AsGa5NP3 in Imm2, (100) surface, t_film = 7.5 Å / optB88-vdW / calculated minimum direct band gap: 0.454 eV
HfO2 in P42/nmc, (100) surface, t_film = 3.6 Å / HSE06@PBE / calculated minimum direct band gap: 5.600 eV; vs measured: bulk HfO2 (phase not stated): smallest direct gap 5.9 eV
GeSb2SeTe3 in R3m / rev-vdW-DF2 / calculated minimum direct band gap: 0.375 eV
rock-salt SnTe in Fm-3m, (001) surface, 19.2 Å film / HSEsol (remark: doubtful: the step to a band edge, which was taken from another method's bands, may not hold here) / calculated minimum direct band gap: 0.754 eV; vs measured: bulk SnTe (Fm-3m): band gap 0.18 eV
Ge3Si2Sn in P3m1, (11-20) surface, 8.1 Å layer with hydrogen surface passivation / rev-vdW-DF2 / calculated minimum direct band gap: 1.149 eV
Al3As2P in I-4m2 / PBEsol / calculated minimum direct band gap: 1.711 eV
zinc-blende AlAs in F-43m, (110) surface, 8.1 Å film / PBE / calculated minimum direct band gap: 1.671 eV; vs measured: bulk AlAs (zincblende, F-43m): smallest direct gap 3.14 eV (300 K, transmission)
O2Sn in P3121 / PBEsol / calculated minimum direct band gap: 1.817 eV; vs measured: O2Sn (tetragonal, P42/mnm): band gap 3.54 eV (300 K)